DFT results

Q: What does r2SCAN give for K2Hg(NO3)2 (C2/m)?
A: The electron mass (at 7° from c) is 1.6 m_e, the electron mass (along b) is 1.9 m_e and the electron mass (at 7° from the normal to the bc plane) is 3.4 m_e.

Task: estimate the r2SCAN result for Sc5InGa4 (P4/mmm).
Answer: absorption of a small sphere in water (400 to 700 nm) 14 μm²/μm³ and absorption of a small sphere in water (700 to 1350 nm) 3.9 μm²/μm³

Task: estimate the r2SCAN result for Ni5GeSb (P4/mmm).
Answer: electrons per atom (filled shells, Sb 5s) 1.6, band centre from the Fermi level (filled shells, Sb 5s) -10.67 eV, electrons per atom (filled shells, Sb 5p) 3.6 and band centre from the Fermi level (filled shells, Sb 5p) -4.49 eV

Q: What does r2SCAN give for La4RuAu3 (Pm)?
A: The interband ε2 (3 eV) is 10 and the interband ε2 (5 eV) is 6.9.

Q: What does r2SCAN give for Ba2NiGa7 (P-4m2)?
A: The resistivity times mean free path along worst axis is 30.4 ×10⁻¹⁶ Ω m².

Task: estimate the r2SCAN result for BaPd4P2 (P42/mnm).
Answer: colour CIELAB (L*) 72, colour CIELAB (a*) 1, colour CIELAB (b*) 4 and colour CIELAB (C*) 4

Q: What does r²SCAN+rVV10 give for C10H22I2N10NiS2 (P-1)?
A: The site moments (Ni) is 1.62 μB.

Q: What does r2SCAN give for Na2PbNpO6 (P21/c)?
A: The net magnetic moment is 0.00 μB/atom.

Q: What does r²SCAN+U give for MnPdTeO6 (P-31c)?
A: The field gradient Vzz (O) is -14.5 ×10²¹ V/m², the field gradient's asymmetry (O) is 0.31, the quadrupole coupling size (O) is 8.95 MHz and the highest NQR line (O) is 2.64 MHz.

Task: estimate the r²SCAN+rVV10 result for Pr12C6I17 (C2/c).
Answer: formation energy -1.35 eV/atom

Task: estimate the r2SCAN result for MnSn (P6/mmm).
Answer: states at the Fermi level per eV per atom of its element (Mn 3d) 0.49, states at the Fermi level per eV per atom of its element (Sn 5s) 0.026 and states at the Fermi level per eV per atom of its element (Sn 5p) 0.26

Q: What does r2SCAN give for Y6PtIn2 (P-62m)?
A: The calculated band gap is 0.00 eV.

Task: estimate the r2SCAN result for Pd3AuSb8 (R-3).
Answer: colour CIELAB (L*) 83, colour CIELAB (a*) 0.00, colour CIELAB (b*) -2 and colour CIELAB (C*) 2

Q: What does r2SCAN give for La6PdGe2 (P-62m)?
A: The mean Bader basin volume (La) is 27.3 Å³, the mean Bader basin volume (Pd) is 32.0 Å³ and the mean Bader basin volume (Ge) is 34.2 Å³.

Q: What does r2SCAN give for Li3OsCl8 (C222)?
A: The hole mass (along a) is 1.3 m_e and the hole mass (along c) is 19 m_e.

Q: What does r2SCAN give for Sc6As3P2S (C2/m)?
A: The electrons per atom (filled shells, Sc 3d) is 1.8, the band centre from the Fermi level (filled shells, Sc 3d) is -3.11 eV, the electrons per atom (filled shells, As 4s) is 1.6, the band centre from the Fermi level (filled shells, As 4s) is -11.15 eV, the electrons per atom (filled shells, As 4p) is 4.1 and the band centre from the Fermi level (filled shells, As 4p) is -3.01 eV.